The neutral Xe_{i} defect in lanthanum lead selenide La5Pb3Se (No. 193) (supercell size: 36 atoms) was studied in r²SCAN+SOC, where its density of states within about 0.4 eV of the Fermi level equals 0.691 states/eV per atom.
Within PBEsol, TiMoSeTe3 (No. 156) is found to have a density of states within about 0.4 eV of the Fermi level of 0.462 states/eV per atom.
The neutral Se_{Y} defect (next to 3 S and 3 Se) in Y6Se2S3 (No. 2) (supercell size: 33 atoms) was studied in LDA, where its density of states within about 0.4 eV of the Fermi level equals 0.580 states/eV per atom.
Cs2WOBr3Cl2 (No. 42) was studied in SCAN+rVV10 (remark: doubtful: the average over energy may be far from the value at the Fermi level itself, and can even change the other way), where its density of states within about 0.4 eV of the Fermi level equals 0.292 states/eV per atom.
The P_{Se} defect (site 4 of 4) in Pt5SSe4Te5 (No. 156) (1/12 substitution) was studied in SOGGA11, where its density of states within about 0.4 eV of the Fermi level equals 0.388 states/eV per atom.
The In_{Mg} defect in Mg-La-Pt compound Mg2LaPt2 (No. 10) (1/12 substitution) was studied in r²SCAN, where its density of states within about 0.4 eV of the Fermi level equals 0.513 states/eV per atom.
Within r²SCAN, Zr substituting for Sc in Sc2NiAl8 (P4/mmm) (1 in 8) is found to have a density of states within about 0.4 eV of the Fermi level of 0.304 states/eV per atom.
Within vdW-DF-cx, SnSi5C4Ge2 (No. 6) is found to have a density of states within about 0.4 eV of the Fermi level of 0.166 states/eV per atom.
Within HSE06, the neutral Va_{Nb} defect in Nb-Mo-Pt compound NbMo5Pt2 (No. 115) (supercell size: 32 atoms) is found to have a density of states within about 0.4 eV of the Fermi level of 0.759 states/eV per atom.
Within SOGGA, the scandium palladium silicide ScPdSi (No. 62) is found to have a density of states within about 0.4 eV of the Fermi level of 0.592 states/eV per atom.
The neutral Al_{i} defect in Sc6Al2CO (No. 225) (supercell size: 30 atoms) was studied in HSE06, where its density of states within about 0.4 eV of the Fermi level equals 0.402 states/eV per atom.
The Zr_{Hf} defect (site 3 of 3) in Hf-In compound Hf5In (No. 123) (1/20 substitution) was studied in AM05, where its density of states within about 0.4 eV of the Fermi level equals 1.104 states/eV per atom.
Within HISS+SOC, the La_{Sr} defect in strontium titanium oxide SrTi4O8 (No. 166) (1/4 substitution) is found to have a density of states within about 0.4 eV of the Fermi level of 0.123 states/eV per atom.
Within HISS, the Zn_{Pt} defect (next to 4 Ag and 8 Pt) in Zr-Pt-Ag compound ZrPt6Ag (No. 123) (16.7% Zn-doped) is found to have a density of states within about 0.4 eV of the Fermi level of 0.230 states/eV per atom.
Within r²SCAN, the Y_{Zr} defect (next to 12 Cr, 3 Ta and 1 Zr) in Zr-Ta-Cr compound Zr3TaCr8 (No. 8) (1/9 substitution) is found to have a density of states within about 0.4 eV of the Fermi level of 0.679 states/eV per atom.
A neutral Pd vacancy (site 6 of 7) in Pd14ZnAs (Amm2) (32-atom cell) was studied in r²SCAN+D3(BJ), where its density of states within about 0.4 eV of the Fermi level equals 1.035 states/eV per atom.